{"formula": "Sc₄Ru₃Pd", "sg": "Cmmm, no. 65", "xc": "LDA", "D(E) averaged from about 0.4 eV below to about 0.4 eV above E_F [states/eV per atom]": 0.622}
{"formula": "ZrMoSi2C4", "sg": "P3m1", "case": "P3m1 order with 40% unlike pairs", "xc": "PBEsol", "remark": "doubtful: the average over energy may be far from the value at the Fermi level itself, and can even change the other way", "D(E) averaged from about 0.4 eV below to about 0.4 eV above E_F [states/eV per atom]": 0.393}
{"formula": "2H-TaS₂", "xc": "optB88-vdW", "D(E) averaged from about 0.4 eV below to about 0.4 eV above E_F [states/eV per atom]": 0.631, "total energy with respect to the Fmm2 structure [meV atom⁻¹]": -2.54}
{"formula": "Fe₇Co₃PdNi₃", "sg": "P4mm, no. 99", "xc": "PBEsol+SOC", "D(E) averaged from about 0.4 eV below to about 0.4 eV above E_F [states/eV per atom]": 1.008, "maximum spin magnetic moment on a single atom [μ_B]": 2.725, "highest atom-resolved orbital moment m_L in absolute value [μ_B]": 0.093}
{"formula": "Mn₄HgO₅", "sg": "I4/m, no. 87", "case": "FM state", "xc": "mBEEF", "D(E) averaged from about 0.4 eV below to about 0.4 eV above E_F [states/eV per atom]": 0.265, "spin polarization near the Fermi level [%]": 84.24, "maximum spin magnetic moment on a single atom [μ_B]": 4.469}
{"formula": "Sr2CaMgCu4Sb4", "sg": "C2/m", "case": "-0.5% biaxial strain in the (001) plane", "xc": "PBEsol", "D(E) averaged from about 0.4 eV below to about 0.4 eV above E_F [states/eV per atom]": 0.115, "E_strained − E_unstrained [meV atom⁻¹]": 0.371, "mean in-plane normal stress in the tension-positive convention [GPa]": -0.505}
{"formula": "TiAlO3", "sg": "Pnma", "case": "+4.5% biaxial strain in the (001) plane", "xc": "WC", "D(E) averaged from about 0.4 eV below to about 0.4 eV above E_F [states/eV per atom]": 0.440, "spin polarization near the Fermi level [%]": 97.19, "maximum spin magnetic moment on a single atom [μ_B]": 0.819}
{"formula": "Zr₃TaSe₈", "sg": "P2/m, no. 10", "xc": "r2SCAN", "D(E) averaged from about 0.4 eV below to about 0.4 eV above E_F [states/eV per atom]": 0.289}
{"formula": "Ge₃Si₅C₈", "sg": "P3m1, no. 156", "xc": "LDA", "D(E) averaged from about 0.4 eV below to about 0.4 eV above E_F [states/eV per atom]": 0.214}
{"formula": "CuMoO4", "sg": "P4/nbm", "xc": "LAK", "D(E) averaged from about 0.4 eV below to about 0.4 eV above E_F [states/eV per atom]": 0.475, "spin polarization near the Fermi level [%]": -93.52, "maximum spin magnetic moment on a single atom [μ_B]": 0.641}
{"formula": "HfRhPb", "sg": "Pnma, no. 62", "case": "at the lattice parameters of HfRhGe", "xc": "r2SCAN", "D(E) averaged from about 0.4 eV below to about 0.4 eV above E_F [states/eV per atom]": 0.438, "G_VRH [GPa]": 71.39, "VRH Young's modulus [GPa]": 198.2, "VRH Poisson's ratio": 0.388, "isotropic aggregate V_P [km s⁻¹]": 4.862, "transverse sound velocity v_t of the polycrystalline aggregate [km s⁻¹]": 2.077}
{"formula": "Cr4MoN3", "sg": "P63/mmc", "xc": "LDA", "D(E) averaged from about 0.4 eV below to about 0.4 eV above E_F [states/eV per atom]": 0.991, "maximum spin magnetic moment on a single atom [μ_B]": 1.742}
{"formula": "CaCoIn", "sg": "Pnma, no. 62", "case": "at p = 1.5 GPa", "xc": "HSE06", "D(E) averaged from about 0.4 eV below to about 0.4 eV above E_F [states/eV per atom]": 0.589}
{"formula": "Sc₂RuAu", "sg": "P4₂/mmc, no. 131", "xc": "PBEsol", "D(E) averaged from about 0.4 eV below to about 0.4 eV above E_F [states/eV per atom]": 0.481}
{"formula": "W₄NiRhAl₆", "sg": "P3̄m1, no. 164", "xc": "MVS", "D(E) averaged from about 0.4 eV below to about 0.4 eV above E_F [states/eV per atom]": 0.304}
{"formula": "La₈IrRuZn₆", "sg": "Cmmm, no. 65", "xc": "PBEsol", "D(E) averaged from about 0.4 eV below to about 0.4 eV above E_F [states/eV per atom]": 0.783}
{"formula": "Cu₂HgSiSe₂Te₂", "sg": "Fmm2, no. 42", "xc": "PBEsol", "D(E) averaged from about 0.4 eV below to about 0.4 eV above E_F [states/eV per atom]": 0.158}
{"formula": "NbW₃Ni₄Ge₄", "sg": "Pm, no. 6", "case": "under biaxial strain of +1.5% in the (001) plane", "xc": "r2SCAN+rVV10+SOC", "D(E) averaged from about 0.4 eV below to about 0.4 eV above E_F [states/eV per atom]": 0.433}
{"formula": "Mg₁₂Zn₂In₃Ga", "sg": "P6̄, no. 174", "xc": "rMS-RPBEl", "D(E) averaged from about 0.4 eV below to about 0.4 eV above E_F [states/eV per atom]": 0.385}
{"formula": "V₂Pt₂S₆TeSe", "sg": "Cm, no. 8", "xc": "HSE06", "D(E) averaged from about 0.4 eV below to about 0.4 eV above E_F [states/eV per atom]": 0.209, "spin polarization near the Fermi level [%]": 23.31, "maximum spin magnetic moment on a single atom [μ_B]": 1.422}
{"formula": "Sn₃Si₅C₆Ge₂", "sg": "P3m1, no. 156", "case": "under biaxial strain of +0.8% in the (0001) plane", "xc": "TM", "D(E) averaged from about 0.4 eV below to about 0.4 eV above E_F [states/eV per atom]": 0.130}
{"formula": "Zr₈Pt₄Zn₃Hg", "sg": "Immm, no. 71", "case": "under biaxial strain of -1.5% in the (001) plane", "xc": "PBEsol", "D(E) averaged from about 0.4 eV below to about 0.4 eV above E_F [states/eV per atom]": 0.989, "E_strained − E_unstrained [meV atom⁻¹]": 1.809, "mean in-plane normal stress in the tension-positive convention [GPa]": -1.202}
{"formula": "Y₃FeInS₇", "sg": "P6₃, no. 173", "case": "at the lattice parameters of La₃FeInS₇", "xc": "SCAN+rVV10", "D(E) averaged from about 0.4 eV below to about 0.4 eV above E_F [states/eV per atom]": 0.260, "spin polarization near the Fermi level [%]": -99.99, "maximum spin magnetic moment on a single atom [μ_B]": 3.486}
{"formula": "Au₅Al", "sg": "Pmmn, no. 59", "xc": "rev-vdW-DF2", "remark": "doubtful", "D(E) averaged from about 0.4 eV below to about 0.4 eV above E_F [states/eV per atom]": 0.269}
{"formula": "HfTi₂Se₆", "sg": "P3̄1m, no. 162", "case": "P3̄1m ordering, 67% unlike pairs", "xc": "rev-vdW-DF2", "D(E) averaged from about 0.4 eV below to about 0.4 eV above E_F [states/eV per atom]": 0.355}
{"formula": "Nb11W", "sg": "Immm", "case": "+0.75% uniaxial strain along [010]", "xc": "PBEsol", "D(E) averaged from about 0.4 eV below to about 0.4 eV above E_F [states/eV per atom]": 1.302, "E_strained − E_unstrained [meV atom⁻¹]": 0.246, "σ_uniaxial (tensile > 0) [GPa]": 0.572}
{"formula": "Ti₄SnSe₆Te₄", "sg": "P3m1, no. 156", "xc": "SG4", "D(E) averaged from about 0.4 eV below to about 0.4 eV above E_F [states/eV per atom]": 0.502}
{"formula": "Ba3Fe2PbO9", "sg": "P-3m1", "xc": "BLYP", "remark": "not the ground state", "D(E) averaged from about 0.4 eV below to about 0.4 eV above E_F [states/eV per atom]": 0.239, "spin polarization near the Fermi level [%]": -15.72, "maximum spin magnetic moment on a single atom [μ_B]": 3.071}
{"formula": "Nb4Pd4Si3Ge", "sg": "Pm", "case": "-3.6% uniaxial strain along [010], other dimensions held", "xc": "PBEsol", "D(E) averaged from about 0.4 eV below to about 0.4 eV above E_F [states/eV per atom]": 0.545, "E_strained − E_unstrained [meV atom⁻¹]": 18.19, "σ_uniaxial (tensile > 0) [GPa]": -11.05}
{"formula": "Ru2PtMn", "sg": "Pmmm", "xc": "HSE06", "D(E) averaged from about 0.4 eV below to about 0.4 eV above E_F [states/eV per atom]": 0.502, "maximum spin magnetic moment on a single atom [μ_B]": 3.838}
{"formula": "Ag₂HgSnTe₄", "sg": "Amm2, no. 38", "xc": "PBEsol", "D(E) averaged from about 0.4 eV below to about 0.4 eV above E_F [states/eV per atom]": 0.331, "ΔE relative to the I4̄2m configuration [meV atom⁻¹]": 32.46}
{"formula": "In4CuO7", "sg": "C2/m", "case": "at 16 GPa", "xc": "HSE06", "D(E) averaged from about 0.4 eV below to about 0.4 eV above E_F [states/eV per atom]": 0.044}